We ran r2SCAN meta-GGA on FePdAu2 (space group P4/mmm) and found that its Fe 3d partial density of states at the Fermi level per eV per Fe atom is 0.71, its Pd 4d partial density of states at the Fermi level per eV per Pd atom is 0.29 and its Au 5d partial density of states at the Fermi level per eV per Au atom is 0.10.
We ran r2SCAN meta-GGA on Y8P3NS4 (space group R-3m) and found that its real part ε_1 of the complex permittivity for 633 nm light is 0.38 and its absorptive part ε_2 of the complex permittivity for 633 nm light is 1.6.
When Ac2PrCs3Te6 (space group C2/m) is calculated with r²SCAN+rVV10, the E(VB) − E(VB−1) is 0.00 eV.
When PuAcLiO6 (space group P312) is calculated with r²SCAN shifted to the HSE06 gap, the long-wavelength limit of the optical refractive index n_∞ is 2.22, the high-frequency dielectric constant is 4.92, the index of refraction at 589 nm is 2.44, the zero-frequency electronic birefringence Δn(0) is 0.038, the Δn at 589 nm is 0.126 and the direct absorption edge (α = 1 μm⁻¹) is 2.19 eV.
When Al3ZnCa (space group I4mm) is calculated with r2SCAN meta-GGA, the calculated electronic band gap is 0.00 eV.
We ran r2SCAN meta-GGA on LaZn2Ge (space group P4/mmm) and found that its average La Bader charge is 1.30 e, its average Zn Bader charge is -0.21 e and its average Ge Bader charge is -0.87 e.
When SnPd2Li (space group Fm-3m) is calculated with r2SCAN meta-GGA, the volume-normalized absorption cross section of a small nanosphere in water (400–700 nm) is 40 μm²/μm³ and the volume-normalized absorption cross section of a small nanosphere in water (700–1350 nm) is 2.1 μm²/μm³.
When CsYZnO3 (space group Cmcm) is calculated with r2SCAN meta-GGA, the Cs 5p orbital occupancy per atom is 5.9, the cesium 5p band centre (filled states only, valence band top at zero) is -7.37 eV, the Y 4d orbital occupancy per atom is 1.3, the yttrium 4d band centre (filled states only, valence band top at zero) is -2.33 eV, the Zn 3d orbital occupancy per atom is 9.9 and the zinc 3d band centre (filled states only, valence band top at zero) is -4.98 eV.
We ran r2SCAN meta-GGA on CoMg2 (space group I4/mcm) and found that its imaginary dielectric function ε_2 (interband only) at 3 eV is 17 and its imaginary dielectric function ε_2 (interband only) at 5 eV is 3.5.
We ran r2SCAN meta-GGA on Ni2Zr3Ge4 (space group C2/m) and found that its average Bader volume per Zr atom is 14.7 Å^3, its average Bader volume per Ni atom is 13.3 Å^3 and its average Bader volume per Ge atom is 19.3 Å^3.
When Al3GaIr2Ca2 (space group Cm) is calculated with r2SCAN meta-GGA, the elastic constant C11 is 88.0 GPa, the elastic constant C12 is 18.0 GPa, the elastic constant C13 is 28.8 GPa, the elastic constant C22 is 155 GPa, the elastic constant C23 is 70.5 GPa and the elastic constant C33 is 122 GPa.
When Ag2LiAsO4 (space group I-4) is calculated with r2SCAN meta-GGA, the convex hull distance ΔE_hull is 16 meV/atom, the cohesion energy is 3.88 eV/atom and the calculated density is 5.69 g/cm³.